Calculated properties

We ran r2SCAN on interstitial O in cubic yttrium oxide [Ia-3, No. 206] (net spin 0 μB at charge +2 and 1 μB at charge +1) (remark: one charge would lose its carrier to a band) and found that its mass-weighted atomic displacement between the relaxed +2 and +1 charge states is 7.52 amu^½ Å and its maximum atomic displacement between charge states +2 and +1 is 1.27 Å. When a Ru monovacancy next to C at an interstitial site in ruthenium aluminide [Pm-3m, No. 221] is calculated with PBEsol + defect scattering theory (remark: not checked against measurements), the specific residual resistivity (dilute limit) is 9.46 μΩ cm per at.%. We ran RPBE//r²SCAN+rVV10 on the removal of one surface atom as SiF4(g) on reconstructed F/NH-containing amorphous Si₃N₄ with 5.2 nm⁻² of N each substituted by 3 F (1.16 nm² cell) (remark: not checked against measurements; a rebuilt layer, which a real surface needn't reach; an upper bound; one patch of a glass that a learned potential made) and found that its energy of removal at the most favourable site found, using surface ligands where any are needed is 1.06 eV. We ran r2SCAN on Sn diffusing by the vacancy mechanism in zirconium [P6₃/mmc, No. 194] (on Zr's site, paired with a vacancy of Zr) and found that its Sn magnetic moment at the saddle point is 0 μ_B, its relaxation volume at the saddle point is -10.1 Å3 and its shortest Sn-Zr interatomic distance at the saddle point is 2.90 Å. When the reaction S(g) → S(surface) on bare W(110) following sulfur adsorption, 3.5 × 10¹⁴ cm⁻² S added (0.85 nm² cell) is calculated with r²SCAN+rVV10 (remark: this method missed its lab check), the mean energy change of the reaction on going from zero to this coverage is -6.63 eV. When NH₃ binding to [Rh(NH₃)(H₂O)₅]³⁺ in water (giving [Rh(NH₃)₂(H₂O)₄]³⁺ + H₂O) is calculated with ωB97M-V/SMD//B3LYP-D4 with 12 explicit outer waters (remark: this method missed its lab check; the method's mean absolute error on like measurements is 2.5 log units), the log stability constant (log₁₀ K) at 25 °C is 9.9 and the ΔrG⦵(25 °C) is -56.3 kJ/mol. We ran rev-vdW-DF2 on a HfSSe (Se-Hf-S from the bottom) on SnS₂ bilayer midway between AbC AbC and AbC BcA stacking (sites lettered from the bottom, anions in capitals, strained to a common lattice) (remark: not checked against measurements; sensitive to the choice of valence shells) and found that its relative energy with respect to AbC AbC stacking is 24.98 meV per unit cell and its interlayer separation measured between the facing planes of atoms is 3.130 Å. When the protonolysis reaction SnCl₄(g) + PH₃(g) → Sn(PH₂)Cl₃(g) + HCl(g) is calculated with CCSD(T)//ωB97X-D3(BJ), the ΔH of reaction at 298 K is 24.1 kJ/mol. We ran r2SCAN on a La monovacancy next to a N-on-O substitution in rhombohedral perovskite lanthanum aluminate (charge +1, C1 symmetry, further mode above the host's phonon bands: the 3rd highest of 3, largest on an O with 2 Al and 3 La as neighbours) and found that its harmonic frequency ω is 785 cm⁻¹. We ran harmonic transition-state theory on RPBE//rev-vdW-DF2 on the reaction CH3CH(CH3)NCH2* → CH3CH(CH3)NCH* + H* on Ni/Si-terminated NiSi(010) (axes b < a < c) and found that its base-10 logarithm of the forward reaction rate constant in s⁻¹ at 200 °C is 3.4, its base-10 logarithm of the forward reaction rate constant in s⁻¹ at 300 °C is 5.2, its base-10 logarithm of the forward reaction rate constant in s⁻¹ at 400 °C is 6.4, its log10 of the reverse rate constant in s⁻¹ at 300 °C, per site at unit coverages is 5.5 and its log10 of the probability of reaction per surface impingement from the gas at 300 °C is -1.9. When a Zr-on-Hf substitution next to a F-on-O substitution in ferroelectric orthorhombic hafnium oxide (in its lowest form at each charge) is calculated with r2SCAN (remark: not checked against measurements), the Ω_rel at q = 0 is 3.6 Å3. We ran ωB97M-V//r²SCAN+rVV10 on acetylacetone (enol) adsorbed on bare amorphous Al2O3 (coverage 0.90 per nm², intact) (remark: not checked against measurements; one small patch, and a learned potential made the glass; at best metastable, as a reacted form is lower in r2SCAN+rVV10) and found that its ΔE_ads (negative means binding) is -2.34 eV. We ran r2SCAN on C on S's site next to N on S's site in 2H-MoS2 [P63/mmc] (2H polytype, at the measured lattice, charge -1, C3v symmetry, local vibrational mode: the 4th highest of 4, mostly of atoms other than the defect's N and C, in a phonon gap) and found that its kinetic energy fraction of the mode localised on the largest contributor of the 3 Mo neighbours at 2.02 Å from the defect C is 0.21, its fraction of the mode's kinetic energy on a Mo atom 2.02 Å from the defect's C atom (2nd largest fraction among 3 such atoms) is 0.20, its squared amplitude of the normalised mass-weighted eigenvector on a Mo atom 2.02 Å from the defect C, 3rd largest of 3 such values is 0.17 and its KE(defect C)/KE(mode) is 0.03. When a C atom (in C2H5; bonded to 3 H and C) of the adsorbed product of the step ZnEt2 → ZnEt* + Et* on bare Cu(100) (coverage 0.99 per nm²) is calculated with RPBE ΔSCF on r²SCAN+rVV10 geometries (remark: not checked against measurements; the product may have lower forms), the C 1s core-level shift vs. C bonded to 3 H and C in gaseous DEZ (adsorbate-free surface work function added) is -1.68 eV. When the band of the rock of CH3 bonded to Si (mixed with the antisymmetric Si-C stretch of CH3 bonded to Si; the 2nd highest in wavenumber of 3 such; 2 modes per cell) at the reacting site after the step N-H* + SiMe3(NMe2) → N-SiMe3* + HNMe2 on Si(100)-(2×1), with one NH2 and one H on each dimer, and every NH2 on the same side of the row (1.2 nm² cell) is calculated with rev-vdW-DF2 (remark: the product may have lower forms), the intensity-weighted average harmonic wavenumber is 743 cm⁻¹. When an N vacancy with added OH near the Si₃N₄/Si(001) interface (0.1 Å into the Si from interface 1) is calculated with HSE06 (remark: one site in one model; the passivant doesn't stay bonded at the defect; not checked against measurements), the ΔE of passivation with O₂ and H₂ molecular references at EF = E_midgap(Si), negative = exothermic is -6.30 eV and the reaction energy for passivation by H₂O with release of 1/2 H₂ (EF at Si mid-gap, negative = exothermic) is -3.68 eV.